Computed values

tetragonal yttrium nickel silicide YNi2Si2 in I4/mmm, (100) facet, 6.0 Å film / r2SCAN (remark: doubtful: it includes the strain energy of another functional's geometry) / surface energy: 1.94 J/m2
Na2Al2SiGe in P4mm, neutral Al vacancy, 24-atom cell / PBE / mean outward shift of the defect site's first shell of neighbours: -0.027 Å / largest shift of a host atom: 0.080 Å
tetragonal scandium aluminum nitride Sc3Al2N5 in I4/mmm, (110) facet, 4.3 Å film / PBEsol / electron affinity: 2.37 eV
monoclinic cesium tin selenide Cs2SnSe3 in C2/m, Sr_Cs center (7-fold site), 25% Sr / r2SCAN / net spin moment of the cell: 1 μB / largest spin moment on one atom: 0.220 μB
rhombohedral tin germanide Sn3Ge5 in R3 / PBE / volume: 25.4 Å³/atom
rhombohedral BiSbSTe2 in R3m, nanosheet, 2 layers / HSE03 / computed smallest direct gap: 0.703 eV
B4N3P in Cm, (010) surface, 6.8 Å film / PBE / electron affinity: 3.53 eV
monoclinic Ga2Al2SiO8 in Cm, Zn_Al center (6-fold site), 1 in 4 / PBEsol+D3(BJ) (remark: doubtful: it includes the strain energy of another functional's geometry) / substitution energy: 6.08 eV
trigonal H2Cd2O2BrCl in P3m1 / PBEsol / formation energy: -1.11 eV/atom
orthorhombic niobium tungsten telluride NbWTe4 in Pmn2_1, nanosheet, 4 layers / PBE+D3(BJ) / work function: 4.78 eV
In8P3NAs4 in R3m / PBEsol / computed band gap: 0.00 eV
triclinic TiNbCN in P-1, v_N^{0} center (next to 2 Nb and 4 Ti), 32-atom cell / r2SCAN / density of states within about 0.4 eV of the Fermi level: 0.356 states/eV per atom
tetragonal BaSrTiHfO6 in I-4 / MACE-MPA-0 (machine-learned potential) / elastic Debye temperature: 519.9 K
WMo in Imma, (001) surface, 9.0 Å film / PBEsol (remark: doubtful) / density of states within about 0.2 eV of the Fermi level: 0.859 states/eV per atom
rhombohedral titanium vanadium carbide TiVC2 in R-3m, (10-10) facet, 5.2 Å film / r2SCAN (remark: doubtful: it includes the strain energy of another functional's geometry) / surface energy: 3.89 J/m2
hexagonal Ga2SeS in P-6m2, Sb_Se center, 1 in 8 / optB88-vdW (remark: doubtful: it includes the strain energy of another functional's geometry) / substitution energy: 2.17 eV